Calculated properties

Q: What does r2SCAN give for Si_C in orthorhombic silver potassium carbonate (space group Ibca, no. 73) (on 1 of 4 sublattice sites)?
A: The energy of substitution is -2.08 eV.

Task: estimate the LDA result for Ta_i (q = 0) in monoclinic ZrTaS4 (space group P2/m, no. 10) (periodic cell with 24 atoms).
Answer: density of states N(E) averaged over approximately EF ± 0.4 eV 0.496 states/eV per atom

Task: estimate the PBEsol result for the (001) face of orthorhombic Ru3Cr (space group Pmmn, no. 59) (thickness t = 9.2 Å).
Answer: γ_surf 2.96 J m-2

Task: estimate the r2SCAN+rVV10 result for Sb_Te (next to 4 Zn) in trigonal Zn2HgS2Te (space group P3m1, no. 156) (on 1 of 8 sublattice sites) (remark: doubtful).
Answer: M_tot per cell 0.336 μ_B and max. atomic spin moment ms 0.079 μ_B

Q: What does optB88-vdW give for V_Ag (q = 0) in tetragonal Ag2Mg6Ba (space group P4/mmm, no. 123) (pure-element reservoirs, 36-atom supercell) (remark: doubtful: it includes the strain energy of another functional's geometry)?
A: The E_form is 1.01 eV.

Q: What does vdW-DF-C09 give for the (110) face of tetragonal AlMnSi (space group I4mm, no. 107) (thickness t = 6.4 Å)?
A: The net magnetic moment μ is 0.44 μB/atom.

Q: What does HSE06 give for the (100) face of tetragonal PdPtZr6 (space group I4/mmm, no. 139) (thickness t = 11.7 Å) (remark: doubtful: it includes the strain energy of another functional's geometry)?
A: The γ_surf is 1.64 J m-2.

Task: estimate the r2SCAN+rVV10 result for the (010) face of monoclinic Bi2FeF8 (space group C2/m, no. 12) (thickness t = 3.7 Å).
Answer: max. atomic spin moment ms 3.511 μ_B